diamond cubic Si (space group Fd-3m), Au on Si's site next to Te on Si's site, charge +1, spin 1, about C3v symmetry, nucleus: Si with 4 Si at 2.35 to 2.36 Å, 7.71 Å from the atom with the most spin, mean of 6 alike
functional: HSE
remark: the ground state is unsure; the isotropic part lacks core polarization
smallest-magnitude principal value of the ²⁹Si hyperfine tensor: -2.31 MHz
²⁹Si hyperfine parameter A2 (principal values ordered by magnitude): -2.44 MHz
largest-magnitude principal component of A(²⁹Si): -5.47 MHz

4H-SiC, complex of scandium substituting for silicon and a fluorine interstitial (Sc_Si–F_i), 4H polytype, charge -1, spin 1/2, on the quasi-cubic site of Si, about C1 symmetry, nucleus: Si with 4 C at 1.81 to 1.88 Å, 1.81 Å from the atom with the most spin
functional: HSE
remark: this charge is never the stable one; the isotropic part lacks core polarization
smallest-magnitude principal value of the ²⁹Si hyperfine tensor: 26.7 MHz
²⁹Si hyperfine parameter A2 (principal values ordered by magnitude): 31.6 MHz
largest-magnitude principal component of A(²⁹Si): 33.0 MHz

β-Si3N4 (space group P6_3/m), cadmium substituting for silicon (Cd_Si), charge -1, spin 1/2, about Cs symmetry, nucleus: Si with 4 N at 1.64 to 1.77 Å, 3.61 Å from the atom with the most spin, mean of 2 alike
functional: HSE
remark: the isotropic part lacks core polarization
smallest-magnitude principal value of the ²⁹Si hyperfine tensor: 2.54 MHz
²⁹Si hyperfine parameter A2 (principal values ordered by magnitude): 3.50 MHz
largest-magnitude principal component of A(²⁹Si): 3.61 MHz